Within r2SCAN+D4, WNbSeS3 in Pm is found to have an exfoliation energy of 21.2 meV/Å² and an exfoliation energy without the dispersion term of 5.61 meV/Å².

Within optB86b-vdW, 1T-TaS2 in P-3m1 is found to have an exfoliation energy of 27.8 meV/Å².

SrPbO2 in P21/m was studied in r2SCAN+rVV10, where its exfoliation energy equals 22.2 meV/Å².

InTe2 in P-3m1 was studied in r2SCAN+rVV10, where its exfoliation energy equals 30.0 meV/Å² and its exfoliation energy without the dispersion term equals 16.4 meV/Å².

Bi2OS2 in C2/m was studied in r2SCAN+D4, where its exfoliation energy equals 24.8 meV/Å² and its exfoliation energy without the dispersion term equals 12.13 meV/Å².

Hf3Se2 in I4/mmm was studied in r2SCAN+rVV10, where its exfoliation energy equals 31.6 meV/Å².

thallium carbodiimide in P-1 was studied in r2SCAN+rVV10, where its exfoliation energy equals 21.7 meV/Å² and its exfoliation energy without the dispersion term equals 7.1 meV/Å².

zirconium tritelluride in P2_1/m was studied in r2SCAN+D4, where its exfoliation energy equals 18.7 meV/Å² and its exfoliation energy without the dispersion term equals 7 meV/Å².

ReVTaS6 in P1 was studied in r2SCAN+rVV10, where its exfoliation energy equals 24.8 meV/Å² and its exfoliation energy without the dispersion term equals 5.17 meV/Å².

Within r2SCAN+rVV10, AuBi3Se2 in Cmmm is found to have an exfoliation energy of 28.1 meV/Å².

Within r2SCAN+rVV10, titanium(IV) sulfide in R-3m is found to have an exfoliation energy of 21.3 meV/Å².

1T-TiSeS was studied in r2SCAN+rVV10, where its exfoliation energy equals 21.2 meV/Å².